First-principles data

When Bi2Ga4O9 [P2_12_12] is calculated with DFT (r2SCAN), the E_form is -1.8 eV atom⁻¹.
We ran rev-vdW-DF2 on Ca3TlN [Pm-3m] and found that its E_form is -0.8 eV atom⁻¹.